Computed values

We ran r2SCAN on the 60 Zn atoms in amorphous Ga-Zn oxide (Ga:Zn = 1:5) (defect-free, quenched sample 4) (remark: not checked against measurements; a learned potential made the glass) and found that its mean initial-state Zn 1s binding-energy shift (of the 4 bonded to 3 O, relative to the mean of all) is 0.66 eV, its mean initial-state Zn 1s binding-energy shift (of the 53 bonded to 4 O, relative to the mean of all) is -0.03 eV and its mean initial-state Zn 1s binding-energy shift (of the 3 bonded to 5 O, relative to the mean of all) is -0.28 eV.